Within rev-vdW-DF2, SiHBr3 on the (110) surface of tungsten (remark: some starts fell apart, so it may be short-lived) is found to have a shortest interfacial Br–W bond, adsorbate Br to surface W of 2.80 Å, a longest intra-adsorbate Br-Si bond length of 2.28 Å and a r(Si–H) within the adsorbate of 1.49 Å.